Calculated properties

Sc2In4Te3S5 in Pm by LDA (remark: doubtful: it includes the strain energy of another functional's geometry) -> ScIn<sub>2</sub>Te<sub>4</sub>–ScIn<sub>2</sub>S<sub>4</sub> mixing energy (R-3m endmembers as reference) 3.240 meV per atom